Task: estimate the hybrid DFT (HSE06) result for NbSi2P4H (P63/mmc).
Answer: calculated band-gap energy 2.07 eV

Task: estimate the hybrid DFT (HSE06) result for CuSr₂AsF₂ (P6₃/mmc).
Answer: calculated minimum direct band gap 1.14 eV

Q: What does DFT (r2SCAN) give for ZnCd₂Pt₃ (P4/mmm)?
A: The volumetric mass density is 15.11 g cm⁻³, the energy above the convex hull of competing phases is 0 meV per atom, the crystal binding energy relative to isolated atoms is 3.91 eV per atom and the DOS at the Fermi level is 0.228 per eV per atom.

Task: estimate the DFT (r2SCAN) result for Ti2SnC MAX phase (P63/mmc).
Answer: hyperbolic bandwidth 0.00 eV, CIE 1976 a,b chroma 2, CIE L* 75, CIELAB a* -2, yellowness (b*) 0.00 and minimum plasma frequency over polarization directions 3.27 eV